r2SCAN meta-GGA gives ordered Hg₀.₂Cd₀.₈ [P-3m1, trigonal] a net spin moment of 0.00 Bohr magnetons per atom. r²SCAN+rVV10 gives CuLiO [P4₂/ncm, tetragonal] a net spin moment of 0.00 Bohr magnetons per atom. r2SCAN meta-GGA predicts that ReNbLa₂N₆ [R3, rhombohedral] has a net spin moment of 0.00 Bohr magnetons per atom. HSE06 hybrid DFT gives AuNa₂RbS₂ [C2/m, monoclinic] a net spin moment of 0.00 Bohr magnetons per atom.